Calculated properties

rev-vdW-DF2 predicts that ZrCpCl2 adsorbed on Al-terminated D023-ZrAl3(110) has a shortest adsorbate-to-substrate Zr–Al bond distance of 2.90 Å, a shortest adsorbate-to-substrate Cl–Al bond distance of 2.33 Å, a longest intra-adsorbate Zr-C bond length of 2.52 Å, a longest C-C bond length in the adsorbate of 1.43 Å and a longest intra-adsorbate Zr-Cl bond length of 2.66 Å.